We ran HSE06 ΔSCF on r²SCAN+rVV10 geometries on an O atom (in O2Ru; bonded to Ru, and to 2 Si of the surface) of reacted RuO4 (split into ORu (on Si) and 3 × O (on Si)) on Si(100)-(2×1), with one NH2 and one H on each dimer, and every NH2 on the same side of the row (coverage 0.85 per nm²) (remark: not checked against measurements; other products may be lower) and found that its ΔBE(O 1s) vs. O bonded to Ru in RuO4(g) is -3.72 eV. When the reaction Zr-O + H2S → Zr-SH + H-O of one molecule with one Zr-O bond in amorphous ZrO2 (at one 2.23 Å bond picked for a low transition state, with the attacked Zr bonded to 6 O, and the leaving O to 4 Zr at angles of 96°, 100° and 121° to the bond) is calculated with r²SCAN on r²SCAN+rVV10 geometries (remark: the same calculation in r2SCAN+rVV10 missed its lab check on reaction energies; a learned potential made the glass; other bonds change too; the search is unsure in glasses with a metal; the attacked bond doesn't fully break), the E(product) − E(empty glass) − E(free molecule) is 0.82 eV.